Calculated properties

DFT (r2SCAN) run on MnAu8Cu2 (space group C2/m), (110) surface, 7.7 Å film finished: net spin moment = 0.42 μB per atom
DFT-PBEsol run on Mn-Fe compound Mn3Fe4 (space group R3m), (11-20) surface plane, 4.9-Å-thick slab (remark: not the ground state; doubtful) finished: net spin moment = 1.39 μB per atom
DFT-PBEsol run on Dy-Cd compound DyCd2 (space group P6/mmm), (11-20) surface plane, 4.9-Å-thick slab finished: net spin moment = 1.63 μB per atom
DFT-PBEsol run on Fe-Pd-Ni compound Fe2Pd3Ni, thin film exposing the (100) face, approximately 12 Å in thickness, {112}-oriented with respect to the parent tetragonal axes finished: net spin moment = 1.33 μB per atom
DFT-PBEsol run on Fe2IrRh6 (space group C2/m), (001) surface, 19.3 Å film finished: net spin moment = 0.63 μB per atom
DFT (r2SCAN) run on Fe-Ni compound Fe7Ni3 (space group C2/m), (1 0 0) surface plane, 6.3-Å-thick slab finished: net spin moment = 2.23 μB per atom
DFT (r2SCAN) run on BaCuCoF6 (space group C2) finished: net spin moment = 0.44 μB per atom
EV93 run on vanadium tin selenide VSnSe4 (space group C2/m), nanosheet, 1-layer slab finished: net spin moment = 0.18 μB per atom